Computed values

free-standing rutile (P42/mnm) TiO2(110) slab with 6 cation layers, 2×1 cell, bare, 1 Zn on Ti sites and 1 O vacancy per 38 Å² cell, dopants in the outermost cation layer by one-shot HSE06 on r²SCAN+rVV10 orbitals and geometries (remark: not checked against measurements) -> solution energy (taking up wurtzite ZnO and giving off rutile TiO2) 1.321 eV per Zn
free-standing rutile (P42/mnm) SnO2(110) slab with 6 cation layers, 2 × 1 lateral supercell, no passivation, Zn_Sn ×1 and V_O ×1 per 43 Å² cell, dopants in the mid-slab layers by LDA on r²SCAN+rVV10 geometries (remark: not checked against measurements) -> solution energy (taking up wurtzite ZnO and giving off rutile SnO2) 2.242 eV per Zn, magnitude of the change on doping in the vacuum-level step 0.00 eV